compound & case & theory & remark & result \\
\hline
amorphous In-Ga-Zn-O (In:Ga:Zn = 2:2:1) & O atom (bonded to 2 In and 2 Zn; 3.03 Å from the defect) at interstitial H (charge -1; as a hydroxyl; nearest metals In at 2.6 Å, In at 2.6 Å, In at 2.8 Å, Zn at 3.1 Å and In at 3.2 Å) & r2SCAN & such values missed their lab check; a learned potential made the glass; metals trap two of the electrons, and in HSE06 such forms are almost never as stable as charge +1; includes a lasting rearrangement of the glass & quadrupole coupling C_Q of ¹⁷O 3.35 MHz; field-gradient asymmetry η 0.15 \\
conversion of adsorbed MoO2Cl2 and adsorbed SiH3 into adsorbed MoO2Cl and adsorbed SiH3Cl on Si-terminated tetragonal MoSi2(112) & - & harmonic transition-state theory on RPBE//rev-vdW-DF2 & only an estimate, as no saddle converged & log10 of the forward rate constant in s⁻¹ (200 °C, per site at unit coverages) -18.6; log10 of the forward rate constant in s⁻¹ (300 °C, per site at unit coverages) -13.0; log10 of the forward rate constant in s⁻¹ (400 °C, per site at unit coverages) -9.1 \\
F-covered Si(100)-p(2×1) with all dimers doubly occupied (one F per dimer Si) & Cl atom (in Cl3Zr; bonded to Zr; one of 3 alike) of reacted ZrCl4 (split into Cl3FZr (with F from the slab, on F) and Cl (on Si)), coverage 0.85 per nm² & HSE06 ΔSCF on r2SCAN+rVV10 geometries & not checked against measurements; other products may be lower & core-level Cl 2p3/2 binding-energy shift (relative to Cl bonded to Zr in gaseous ZrCl4) -1.33 eV \\
monoclinic Ga2O3 (β phase, C2/m) with a substitutional Mo density of 6.3×10²⁰/cm³ (1.67% of the Ga lattice sites) & periodic array of neutral dopants, site beside 6 O, at the undoped r2SCAN lattice, no spin-orbit coupling & r2SCAN & not checked against measurements & band velocity relative to the undoped band's (corrected for the array's band folding, conduction band, at the level that one electron per dopant would reach) 0.99; spectral weight kept by the unfolded band (conduction band, at the level that one electron per dopant would reach) 98 %; share of the band on Mo (conduction band, at the level that one electron per dopant would reach) 0.4 %; share of the band on the replaced atom before doping (conduction band, at the level that one electron per dopant would reach) 0.9 % \\
Cu2O(100) with 5.6×10¹⁴ cm⁻² bridging OH (copper native oxide model) & bis(ethylcyclopentadienyl)ruthenium adsorbed on a full inhibitor layer of acetic acid (bound by AcOH + OH* → C2H3O2* + H2O; 5.6 per nm²), less one molecule per cell,, 1.43 nm² cell & transition-state theory on rev-vdW-DF2//r2SCAN+rVV10 & not checked against measurements; with estimated vibrations & log10 of the rate constant of molecular desorption in s⁻¹ (150 °C) 12.4 \\
monoclinic-phase (001) HfO2 on top of a-SiO2 & Hf atom (bonded to 6 O at 2.04 to 2.30 Å and 1 H at 2.07 Å; bonded to the added H; 1.4 Å into the monoclinic HfO2 from the interface) at an O vacancy with added 2 H (charge +2; 0.9 Å into the monoclinic HfO2 from the interface) in a stack & PBEsol ΔSCF on HSE06 geometries & atoms' shifts narrowly missed their lab check; one small model of the interface; the frozen core made Hf's shifts 21% too large in test molecules & core-level Hf 4f binding-energy shift (relative to the same atom without the defect) 0.66 eV; initial-state part of the Hf 4f shift (relative to the same atom without the defect) 0.74 eV; final-state (screening) part of the Hf 4f shift (relative to the same atom without the defect) -0.08 eV \\
wurtzite Al0.75Sc0.25N with Zr on 6.25% of the cation sites and compensating vacancies on 2.08% of the cation sites & (0001) film at +3% biaxial strain, one quasi-random Al32Sc12Zr3N48 cell & r2SCAN & not checked against measurements & lattice constant a 3.377 Å; lattice constant c 4.761 Å \\
aqueous-phase B–O bond scission by H2O, assisted by NH3, in the B(OH)2–OSi(OH)3 cluster model of borosilicate glass & 3 further explicit waters, etchant at 1 mol/L, associative path & ωB97M-V/SMD//B3LYP-D4 & this method missed its lab check & Gibbs energy barrier at 25 °C (largest rise from the reactants or any minimum reached first) 40.8 kJ/mol; log10 of the Eyring rate per bond in s⁻¹ (25 °C, 1 mol/L of etchant) 5.6; log10 of the second-order Eyring rate constant per bond in L mol⁻¹ s⁻¹ (25 °C, dilute limit) 5.6 \\
Ru(PF3)3 adsorption on Ru/Si-terminated CsCl-type RuSi(110) & - & optB88-vdW//rev-vdW-DF2 & the same calculation in rev-vdW-DF2 missed its lab check & formation energy (against Ru(s), HF(g), PH3(g) and H2(g)) -8.00 eV \\
Si-rich a-SiN:H with 13 at.% H (Si52N56H16 model) & one H2O molecule, at one cell's lowest site, centred 2.16 Å from the nearest atom of the undisturbed glass, closest contact H to N 1.86 Å & r2SCAN on r2SCAN+rVV10 geometries & not checked against measurements; the glass is a bond-switching model; for the intact gas, which may also react with the glass & solution energy (from the free gas, negative if bound) -0.47 eV \\
rutile-type TiO2 with 1 substitutional Mg on the Ti sublattice and 1 vacancy on the O sublattice per 8-formula-unit cell & lowest arrangement found, (110) film clamped to the lattice of RuO2, space group P1, the ideal rutile cell's axes a ≤ b & PBEsol & the same calculation in PBEsol on the r2SCAN+rVV10 structure missed its lab check; for one orientation of the dopants & optical permittivity along a 6.13; optical permittivity along b 6.22; optical permittivity along c 6.74 \\
polar Pca2₁ ZrO2 with cation-site fractions of 3.12% Mg and 6.25% Nb & stress-free, one quasi-random Zr29Nb2MgO64 cell & HSE06 & not checked against measurements & Hill bulk modulus 194 GPa; Hill shear modulus 104 GPa \\
*TiCl4 + *AlH3 → *AlH3Cl + *TiCl3 on Al-terminated Al3Ti(110) & - & harmonic transition-state theory on RPBE//rev-vdW-DF2 & - & log10 of the forward rate constant in s⁻¹ (200 °C, per site at unit coverages) 5.7; log10 of the forward rate constant in s⁻¹ (300 °C, per site at unit coverages) 6.9; log10 of the forward rate constant in s⁻¹ (400 °C, per site at unit coverages) 7.7; log10 of the backward rate constant in s⁻¹ (300 °C, per site at unit coverages) 7.1 \\
Si3Ge (P-4m2) with As on 1.56% of the Ge sites (1.9×10²⁰ cm⁻³) & ordered alloy, periodic array of neutral dopants, at the undoped r2SCAN lattice, no spin-orbit coupling & LAK on r2SCAN geometries & not checked against measurements; the sampled k-points may miss some valleys & Fermi level above the conduction band edge 0.205 eV \\
amorphous phase of InGaZnO4 (3 K/ps quench) & O atom (bonded to 1 In, 1 Ga and 1 Zn; to 2 In, 1 Ga and 1 Zn without the defect; 2.02 Å from the defect) at an O vacancy (charge +2; the missing O was bonded to 2 In, 1 Ga and 1 Zn; nearest metals In at 2.0 Å, Zn at 2.1 Å, Ga at 2.3 Å, In at 2.8 Å and In at 2.8 Å) & r2SCAN & not checked against measurements; a learned potential made the glass; includes a lasting rearrangement of the glass; without the cell's charged background, about 0.2 eV higher per unit of positive charge; with the core hole its sign may differ & initial-state O 1s binding-energy shift (relative to its element's mean in the defect-free film) 0.09 eV; initial-state O 1s binding-energy shift (relative to the same atom without the defect) 0.12 eV \\
thermal ALD of Ni2Si on Ni-terminated δ-Ni2Si(100) (axes b < a < c) from Ni(Me-amd)2, then Si3H8 & doses: 10 Pa for 2 s then 100 Pa for 10 s, with 5 s purges, Me-amd: N,N'-dimethylacetamidinate & a mean-field microkinetic model on RPBE//rev-vdW-DF2 (worse than guessing on published processes) & this model missed its lab check; growth from the precursor alone may be false; the precursor already loosens a ligand as it lands; the model has no sink for the precursor's carbon, so any that stays limits growth; saturation is unsure, as dense layers rebuild the surface; unlimited, CVD-like growth from an endless supply of gas, off the film's composition & net Ni growth per cycle (400 °C) 130000 atoms/nm²; net Si growth per cycle (400 °C) 240000 atoms/nm² \\